Simulation summary

When MnVF6 [P-1] is calculated with r²SCAN+U, the formation energy is -3.0 eV/atom.

When Sr3Pd7Cu2 [R-3m, No. 166] is calculated with r2SCAN, the unscreened plasma energy of free electrons is 3.01 eV, the least unscreened plasma energy over polarisations is 2.49 eV, the lowest plasmon is 8.06 eV, the plasmonic quality −ε1/ε2 at 633 nm is 0.14, the sunlight absorbed by an opaque piece is 43 % and the daylight through a 10 nm film is 24 %.

When BaTe2 [I4/mcm, No. 140] is calculated with r²SCAN+rVV10, the mean Bader charge (Ba) is 1.39 e and the mean Bader charge (Te) is -0.70 e.

When Zr2CuZn3 [P6_3/mmc, No. 194] is calculated with r2SCAN, the quadrupole coupling size (Cu) is 9.26 MHz, the highest NQR line (Cu) is 4.63 MHz, the field gradient Vzz (Zn) is 3.24 ×10²¹ V/m², the field gradient's asymmetry (Zn) is 0.01, the quadrupole coupling size (Zn) is 9.56 MHz and the highest NQR line (Zn) is 2.87 MHz.